{"compound": "Ba2CN2Br2 (010) surface", "space_group": "C2/m", "system": "4.6 Å thick", "method": "DFT-PBEsol", "E_vac − E_VBM [eV]": 5.1}
{"compound": "ScOI", "system": "S at the O position (SO) (site 2 of 2) in a sheet, 1 out of 8", "method": "HISS", "remark": "doubtful", "E_vac − E_VBM [eV]": 6.8}
{"compound": "MgHfAs2 (10-10) surface", "space_group": "R-3m", "system": "5.5 Å thick", "method": "DFT (LDA)", "E_vac − E_VBM [eV]": 4.3}
{"compound": "CeBr3 (10-10) surface", "space_group": "P6_3/m", "system": "13.8 Å thick", "method": "DFT-r2SCAN", "E_vac − E_VBM [eV]": 5.4}
{"compound": "CaH2F4 (010) surface", "space_group": "Fddd", "system": "10.1 Å thick", "method": "DFT-r2SCAN", "E_vac − E_VBM [eV]": 9.1}
{"compound": "Sc2Te3", "space_group": "R-3c", "system": "(0001) surface, 9.9 Å film", "method": "DFT-PBEsol", "E_vac − E_VBM [eV]": 5.3}
{"compound": "Pb4SnSe2Te3 (100) surface", "space_group": "I4mm", "system": "6.7 Å thick", "method": "HSEsol", "E_vac − E_VBM [eV]": 4.5}
{"compound": "Cs2HfCl4Br2 (110) surface", "space_group": "C2/m", "system": "12.7 Å thick", "method": "revTPSS", "E_vac − E_VBM [eV]": 6.1}
{"compound": "Cd3O2Cl2", "space_group": "P21/c", "system": "(001) surface, 11.9 Å film", "method": "DFT-r2SCAN", "E_vac − E_VBM [eV]": 6.6}
{"compound": "CaMnF6", "space_group": "C2/m", "system": "(100) surface, 7.8 Å film", "method": "DFT-HSE06", "E_vac − E_VBM [eV]": 10.8}
{"compound": "MgC2", "space_group": "P42/mnm", "system": "(110) surface, 5.5 Å film", "method": "DFT-PBEsol", "E_vac − E_VBM [eV]": 6.3}
{"compound": "Al2Ge2O7 (001) surface", "space_group": "C2/c", "system": "13.7 Å thick", "method": "SCAN", "E_vac − E_VBM [eV]": 8.2}
{"compound": "Hg2Zn3SeTe4 (11-20) surface", "space_group": "R3m", "system": "8.7 Å thick", "method": "DFT-HSE06", "E_vac − E_VBM [eV]": 5.7}
{"compound": "Li2O (110) surface", "space_group": "P4_2/mnm", "system": "12.1 Å thick", "method": "DFT-PBEsol", "E_vac − E_VBM [eV]": 3.1}
{"compound": "LiAuS2 (110) surface", "space_group": "C2/m", "system": "12.6 Å thick", "method": "DFT (LDA)", "E_vac − E_VBM [eV]": 5.4}
{"compound": "Hf2Pt2S3Se5", "system": "neutral Se vacancy (site 2 of 3) in a sheet, 36-atom cell", "method": "DFT-r2SCAN", "remark": "doubtful", "E_vac − E_VBM [eV]": 5.8}